DFT results

* RbSb (P21/c), (010) facet, thickness t = 7.2 Å: DFT (PBEsol) ionization potential 2.92 eV